rev-vdW-DF2 run on tetragonal CuPd2Ta(100) surface (space group #139), slab thickness = 3.8 Å finished: calculated bandgap energy = 0.00 eV
DFT-PBEsol run on tetragonal MgZr(110) surface (space group #129), slab thickness = 10.8 Å finished: work function φ = 3.63 eV
DFT-r2SCAN run on orthorhombic B2GdRu2(001) surface (space group #70), slab thickness = 9.7 Å finished: work function φ = 3.47 eV
r2SCAN+D3(BJ) run on Li5CuO4 (space group P-1), (100) surface, 13.2 Å film finished: E_surf = 0.96 J/m^2
DFT-PBEsol run on rhombohedral Ga8Ru3Sc3Zn (space group #160), closely spaced dopants (remark: doubtful: the reference from which the result counts may be unsound) finished: energy of the pair relative to the two isolated defects = 0.108 eV
PET-OMat-S (machine-learned potential) run on tetragonal AuGaZn4(110) surface (space group #123), slab thickness = 7.3 Å finished: E_surf = 0.37 J/m^2
mTASK run on rhombohedral CaF6Rh (space group #148) finished: largest local spin magnetic moment μ_spin = 0.836 Bohr magnetons
DFT-PBEsol run on L12 Cu3Pd (space group #221), Au dopant on a Pd site (Au_Pd), 1 out of 8 finished: energy of substitution = 0.07 eV
DFT-PBEsol run on huntite-type Al3B4O12Tm finished: calculated largest energy gap near the Fermi level = 5.247 eV, calculated energy separation between the highest filled and lowest empty states = 0.000 eV
SOGGA run on orthorhombic ordered FeGa0.25Al0.75 (space group #47), Ru dopant on a Fe site (Ru_Fe) (next to 8 Al), 1 out of 16 (remark: doubtful: it includes the strain energy of another functional's geometry) finished: energy of substitution = -0.45 eV
HISS+SOC run on orthorhombic BiCuF2S(110) surface (space group #63), slab thickness = 11.0 Å finished: ionization potential = 6.97 eV
HISS run on orthorhombic Cu2Sr2Zn(100) surface (space group #71), slab thickness = 4.2 Å finished: calculated bandgap energy = 0.00 eV